Crystal; Space group; Case; Functional; Remark; Result
NiSi; Pnma; Bi on Ni's site; RPBE on r²SCAN geometries; not checked against measurements; solution energy (against bulk Bi and bulk Ni) 5.96 eV
a-MgSiO3; -; one Ar atom, energetically preferred site in one glass model, centered 2.56 Å from the nearest atom of the unperturbed network, closest approach Ar–Mg at 2.56 Å; r²SCAN+rVV10; "not checked against measurements; a learned potential made the glass; bonds of the glass change"; "solution energy (from the free gas, negative if bound) 0.26 eV; zero-point correction to the solution energy 0.03 eV"
Ta; P42/mnm; interstitial Ir (Ir_{i}); RPBE on r²SCAN geometries; not checked against measurements; solution energy (against bulk Ir) 1.54 eV
NiSi2; Fm-3m; Ga on Si's site, rich limits set by the pure elements or spontaneous vacancies, ignoring other compounds; RPBE on r²SCAN geometries; not checked against measurements; "solution energy (Ni-rich, Ga from bulk Ga) -0.65 eV; solution energy (Si-rich, Ga from bulk Ga) -0.18 eV"
ZrSi2 (zirconium silicide); Cmcm; interstitial B (B_{i}), B replaces Si and the displaced Si goes off-lattice (lowest-energy site), 3 Si neighbours, vs. α-rhombohedral B; PBEsol on rescaled r²SCAN geometries; not checked against measurements; solution energy (without zero-point energy) 2.37 eV
Ti2AlN (titanium aluminum nitride); P63/mmc; V_Ti–C complex, 3 Al and 3 Ti around C, counting Ti vacancy formation relative to pure Ti, C supplied by CH4 with loss of H2; r²SCAN+rVV10 on rescaled r²SCAN geometries; "not checked against measurements; a site further from the vacancy may bind it more"; "solution energy (without zero-point energy) 6.04 eV; solution energy (with zero-point energy from r2SCAN) 5.47 eV"
In interstitial in a-Ga2O3; -; defect charge +1, EF at mid-gap, mean over cells (lowest-energy site in each); r2SCAN meta-GGA; "not checked against measurements; a learned potential made the glass; charge or spin leaves the guest in some cells"; "solution energy (against bulk In) -1.16 eV; solution energy (against a free In atom) -3.56 eV"
MoC; P-6m2, hexagonal; Mn on the C site, chemical-potential range limited by precipitation of the pure elements or by vacancies forming spontaneously, without other compounds as competing phases; RPBE on r²SCAN geometries; not checked against measurements; "solution energy (Mo-rich, Mn from bulk Mn) 3.97 eV; solution energy (C-rich, Mn from bulk Mn) 4.33 eV"
NbN; P-6m2; Zn on N's site, rich limits set by the pure elements or spontaneous vacancies, ignoring other compounds; PBEsol on r²SCAN geometries; not checked against measurements; "solution energy (Nb-rich, Zn from bulk Zn) 5.85 eV; solution energy (N-rich, Zn from bulk Zn) 8.51 eV"
Nb4N3 (niobium nitride); I4/mmm; Si at the Nb position (Si_{Nb}), energetically preferred site among the inequivalent ones; r2SCAN meta-GGA; not checked against measurements; solution energy (against bulk Si and bulk Nb) 3.12 eV
Ti3SiC2; P63/mmc; Na at the Ti position (Na_{Ti}), energetically preferred site among the inequivalent ones; optB86b-vdW on r²SCAN geometries; not checked against measurements; solution energy (against bulk Na and bulk Ti) 4.68 eV
WN (tungsten nitride); Pm-3m; vanadium at the W position, chemical potentials bounded by the elemental phases or spontaneous vacancy formation, competing compounds not considered; optB86b-vdW on r²SCAN geometries; not checked against measurements; "solution energy (W-rich, V from bulk V) -0.63 eV; solution energy (N-rich, V from bulk V) -1.72 eV"
Pt interstitial in a-Ti38B25N37; -; initially placed in the largest voids and relaxed, averaged over sites; RPBE on r²SCAN geometries; "not checked against measurements; a learned potential made the glass"; solution energy (against bulk Pt) 0.59 eV
Ta2AlC; P63/mmc; Rh on C's site; PBEsol on r²SCAN geometries; "not checked against measurements; the whole cell distorts, so it may depend on the cell's size"; solution energy (against bulk Rh and diamond) 5.82 eV
TiTaN2 (titanium tantalum nitride); I41/amd; Cd at the N position (Cd_{N}), ordered phase of the alloy; RPBE on r²SCAN geometries; not checked against measurements; solution energy (against bulk Cd and N2) 9.10 eV
B interstitial in a-Cu50Zr50; -; initially placed in the largest voids and relaxed, averaged over sites; r2SCAN meta-GGA; "not checked against measurements; a learned potential made the glass"; "solution energy (against bulk B) -0.73 eV; solution energy at the easiest hop's saddle (against bulk B) 0.09 eV"
Mg interstitial in a-Ni50Zr50; -; initially placed in the largest voids and relaxed, averaged over sites; PBEsol on r²SCAN geometries; "not checked against measurements; a learned potential made the glass"; "solution energy (against bulk Mg) 0.65 eV; solution energy at the easiest hop's saddle (against bulk Mg) 1.74 eV"
Zn interstitial in a-ZrSiO4; -; defect charge +1, EF at mid-gap, mean over cells (lowest-energy site in each); PBEsol on r²SCAN geometries; "not checked against measurements; a learned potential made the glass; charge or spin leaves the guest in some cells"; "solution energy (against bulk Zn) 0.70 eV; solution energy (against a free Zn atom) -0.88 eV"
TiAlN2 (titanium aluminum nitride); I41/amd; V_Ti–He complex, He next to 6 N, one Al atom moved from its own site to a site of Ti, including the vacancy's formation, He taken from He gas, removed Ti referred to the pure element; PBEsol on rescaled r²SCAN geometries; not checked against measurements; "solution energy (without zero-point energy) 4.07 eV; solution energy (with zero-point energy from r2SCAN) 4.19 eV"
Ge interstitial in a-Hf41Si11N48; -; initially placed in the largest voids and relaxed, averaged over sites; PBEsol on r²SCAN geometries; "not checked against measurements; a learned potential made the glass"; solution energy (against bulk Ge) 0.70 eV
added Zn atom in borophosphosilicate glass, 3 B + 2 P per 14 Si; -; defect charge +1, EF at mid-gap, mean over cells (lowest-energy site in each); HSE06 on r²SCAN geometries; "not checked against measurements; the glass is a bond-switching model"; solution energy (against a free Zn atom) -0.10 eV
TaN (tantalum nitride); P-62m; vanadium at the Ta position, most stable of the symmetry-inequivalent sites, chemical-potential limits from the pure elements or the onset of spontaneous vacancies, other compounds neglected; PBEsol on r²SCAN geometries; "not checked against measurements; may not be converged with the cell's size"; "solution energy (Ta-rich, V from bulk V) 0.41 eV; solution energy (N-rich, V from bulk V) -2.28 eV"
an extra Co atom in amorphous Zr2Al2O7; -; charge -1, Fermi level at mid-gap, mean over cells' lowest sites; r2SCAN meta-GGA; "not checked against measurements; a learned potential made the glass"; "solution energy (against bulk Co) 3.84 eV; solution energy (against a free Co atom) -0.78 eV"
a-Sc2O3; -; one N2 molecule, energetically preferred site in one glass model, centered 1.81 Å from the nearest atom of the unperturbed network, closest approach N–Sc at 2.25 Å; r²SCAN on r²SCAN+rVV10 geometries; "not checked against measurements; a learned potential made the glass; bonds of the glass change; for the intact gas, which may also react with the glass"; solution energy (from the free gas, negative if bound) 2.50 eV